DFT results

## SiO2 [P6222]
MACE-MPA-0+D3(BJ) (machine-learned potential) results
energy relative to the C2/c phase: 3.97 meV/atom